formula	symmetry	system	functional	electron affinity (EA) [eV]	expt.
HgCdO2	R-3m	(01-12) surface, ending in O over HgCd, from the bulk band edges	r²SCAN	4.72	-
RbBa₂(N₃)₅(102̄) surface	P2/c, monoclinic	outermost layer N, subsurface N and Ba, from the bulk band edges	HSE06	1.24	-
AgBiF₄(110) surface	I4₁/amd, tetragonal	outermost layer 2 F, subsurface AgBi, from the bulk band edges	HSE06	2.09	-
tetragonal tungstic oxide(001) surface	P4/nmm, tetragonal	outermost layer half a layer of O, subsurface W, from the bulk band edges	r²SCAN	6.92	WO3 (P21/c): electron affinity 6.4 eV
Ba₃Al₁₀GeO₂₀(100) surface	C2/m, monoclinic	outermost layer 2 O, subsurface Ba, from the bulk band edges	HSE06	0.30	-
orthorhombic magnesium silicon nitride(010) surface	Pna2₁, orthorhombic	outermost layer N, subsurface MgSi, from the bulk band edges	r²SCAN	1.08	-
MgAgAs-type TiPtGe(110) surface	-	outermost layer TiPtGe, subsurface TiPtGe, from the bulk band edges	HSE06	3.18	-
Mn₂As₂O₇ (manganese(II) pyroarsenate)	C2/m, monoclinic	(010) slab, outermost layer Mn, subsurface 2 O, from the bulk band edges	r²SCAN+U	3.81	-
CdGaSbSe(011̄8) surface	R3m, rhombohedral	outermost layer CdGaSb, subsurface Se, from the bulk band edges	r²SCAN+rVV10	4.34	-
kyanite-type Al₂GeO₅(001) surface	-	outermost layer 2 O, subsurface Al, from the bulk band edges	r²SCAN	3.26	-
Cu₂InAlSe₄(110) surface	I4̄, tetragonal	outermost layer CuInSe₂, subsurface Se, from the bulk band edges	HSE06	4.30	-
CaAsO₃(001) surface	P1̄, triclinic	outermost layer O (out of AsO₂), subsurface AsO (out of AsO₂) and As, from the bulk band edges	r²SCAN	3.48	-